Calculated properties

the trigonal HgAlSCl(11-20) surface (P3m1, no. 156) (5.4 Å thick layer) was studied in r²SCAN, where its calculated energy gap equals 2.91 eV.